{"compound": "cubic Co₂ZrGe", "space_group": "Fm3̄m", "method": "DFT (r2SCAN)", "formation enthalpy [eV per atom]": -0.4}
{"compound": "monoclinic K₂Cd₂PuTe₄", "space_group": "C2/m", "method": "r²SCAN+rVV10", "Cd 4d projected DOS at the Fermi level (states/eV per Cd atom)": 0.001, "Pu 6d projected DOS at the Fermi level (states/eV per Pu atom)": 0.061, "Pu 5f projected DOS at the Fermi level (states/eV per Pu atom)": 2.01, "Te 5s projected DOS at the Fermi level (states/eV per Te atom)": 0.007, "Te 5p projected DOS at the Fermi level (states/eV per Te atom)": 0.042}
{"compound": "monoclinic Rb₂NaIn₃Br₆", "space_group": "C2/m", "method": "hybrid DFT (HSE06)", "calculated direct band gap [eV]": 3.33, "calculated band gap including spin-orbit coupling [eV]": 3.20}
{"compound": "rhombohedral Mg₃Ni₃PtO₈", "space_group": "R3̄m", "method": "r²SCAN+U", "valence-band hole effective mass within the ab plane [m_0]": 1.9}